Simulation summary

α-quartz SiO2(0001), geminal silanol density 9.7 nm⁻², OH-to-Cl conversion 0.7 nm⁻², recoil ejection of SiCl(OH) from the surface, SiCl(OH) launched as a whole along the outward normal, its Si having 2 bonds to surface O and lying 1.60 Å below the outermost atom, 1.44 nm² surface cell, T = 0 K / r²SCAN molecular dynamics (remark: not checked against measurements) / estimated outward kinetic energy of the ejected SiO(OH) after a recoil of 21.83 eV 0.03 eV / estimated outward kinetic energy of the ejected SiO(OH)Cl after a recoil of 24.57 eV 5.40 eV